compound  symmetry  functional  Slack-model lattice thermal conductivity κ$_{L}$ at 300 K [W/(m·K)]  expt.
monoclinic potassium thiotellurite  P2$_{1}$/c, #14  Slack's formula on r2SCAN+rVV10's elastic constants  0.6  -
orthorhombic Na$_{2}$AgSb  Cmcm, #63  Slack's formula on r2SCAN's elastic constants  2.5  -
rhombohedral Mg$_{8}$Sc$_{15}$AlO$_{32}$  R-3m, #166  Slack's formula on r2SCAN's elastic constants  5.0  -
tetragonal Zr$_{15}$WO$_{32}$  I-42m, #121  Slack's formula on r2SCAN's elastic constants  2.1  -
rhombohedral GaRhF$_{6}$  R-3, #148  Slack's formula on r2SCAN's elastic constants  9.3  -
orthorhombic Ba$_{2}$Sc$_{2}$O$_{5}$  Pbam, #55  Slack's formula on r2SCAN+rVV10's elastic constants  5.1  -
tetragonal YLF  I4$_{1}$/a, #88  Slack's formula on r2SCAN's elastic constants  2.4  thermal conductivity = 6 W/(m K) (laser rod material)
monoclinic Sr$_{5}$BeNb$_{36}$O$_{96}$  Pm, #6  Slack's formula on r2SCAN's elastic constants  1.9  -
tetragonal AgCu$_{7}$P$_{8}$N$_{16}$  I-4, #82  Slack's formula on r2SCAN's elastic constants  6.8  -
monoclinic Pb$_{7}$BeTi$_{8}$O$_{24}$  Pm, #6  Slack's formula on r2SCAN's elastic constants  1.9  -
tetragonal Cs$_{2}$HgGeTe$_{4}$  I-42m, #121  Slack's formula on r2SCAN+rVV10's elastic constants  0.7  -
elpasolite CLLC  -  Slack's formula on r2SCAN+rVV10's elastic constants  1.3  -